optB86b-vdW run on NbMnCoGa, slab cut parallel to the (110) plane, approx. thickness 10 Å, Rh instead of the outermost Co finished: vacuum work function = 4.7 eV